Within r2SCAN, the lanthanum copper oxide LaCuO2 (P63/mmc, hexagonal) (ε_biax = -0.5% in the (0001) plane) is found to have a theoretical VBM–CBM gap of 2.83 eV.
the yttrium gallium hydride YGaH6 (R-3m, rhombohedral) (ε_biax = +2% in the (0001) plane, all other strains zero) was studied in HSE06, where its theoretical VBM–CBM gap equals 0.00 eV.
Within BEEF-vdW, Cu2GeSTe2 (Imm2, orthorhombic) (uniaxially strained by +3% along [001]) is found to have a theoretical VBM–CBM gap of 0.00 eV.
Within r2SCAN, MgScRuCu (F-43m) is found to have a theoretical VBM–CBM gap of 0.00 eV.
ordered Cd0.6Mg0.4S0.2Te0.8 (R3m, rhombohedral) was studied in HSE06, where its theoretical VBM–CBM gap equals 1.31 eV.
Y2Si2Se7 (C2/m, monoclinic) was studied in LDA, where its theoretical VBM–CBM gap equals 0.25 eV.
Within N12, ordered Sn0.5Ge0.4Si0.1 (Imm2, orthorhombic) (shear strain of +2.25% between the [001] and [100] directions) is found to have a theoretical VBM–CBM gap of 0.00 eV.
FePt2Ni intermetallic (P4/mmm, tetragonal) (uniaxially strained by -2.25% along [001]) was studied in HSE06, where its theoretical VBM–CBM gap equals 0.00 eV.